Computed values

r2SCAN gives Mo8SiGe3 in P422 a length of lattice vector a of 6.005 Å, a unit-cell edge length c of 5.016 Å, a density ρ of 9.306 g/cm³ and a mean nearest-neighbour (NN) spacing of 2.547 Å.
r2SCAN predicts that the cadmium lead sulfide Cd3PbS4 in Pm-3m has a density ρ of 6.385 g/cm³, a mean nearest-neighbour (NN) spacing of 2.796 Å, a length of lattice vector a of 5.593 Å, an avg. distance from Pb to its 6 NNs of 2.796 Å and an avg. distance from Cd to its 6 NNs of 2.796 Å.
vdW-DF-C09 gives the cobalt zinc germanide Co2ZnGe2 in P-3m1 a V/N of 13.4 Å³/atom.
LDA predicts that Y4HfRu in P4/mmm has a V/N of 24.8 Å³/atom.
HSE06 gives AlBP2 in P-4m2 (biaxially strained by -1% in the (001) plane) a calculated minimum direct band gap of 1.589 eV.
PET-OMat-S (machine-learned potential) gives MgSc2Sn in P4/mmm a lowest q = 0 optical phonon frequency ν_opt (minus sign if imaginary) of 136.5 cm^-1.
PBEsol predicts that MgCdSSe in P3m1 (biaxially strained by -1% in the (0001) plane) has a lowest q = 0 optical phonon frequency ν_opt (minus sign if imaginary) of 53.89 cm^-1, an average lattice thermal conductivity at 300 K of 7.643 W m⁻¹ K⁻¹, a phonon thermal conductivity perpendicular to the c-axis at 300 K of 8.444 W m⁻¹ K⁻¹, a c-axis κ_lat at 300 K of 6.043 W m⁻¹ K⁻¹ and an isotopically pure lattice thermal conductivity κ_pure at 300 K, averaged over x, y and z of 7.859 W m⁻¹ K⁻¹.
r2SCAN predicts that rutile-type RuO2 (+2.25% [100]/[001] shear strain) has a DOS near EF (about ±0.2 eV) of 0.506 states/eV per atom, an isotropically averaged Drude plasma energy of 3.408 eV, a ρ × λ (directional average) of 13.92 10⁻¹⁶ Ω m², an elastic strain energy of 2.009 meV atom⁻¹ and a shear stress of 2.755 GPa. When unstrained RuO2 (P42/mnm) is measured, the plasma energy is 5.22 eV (Drude term of Drude-Lorentz fit, bulk).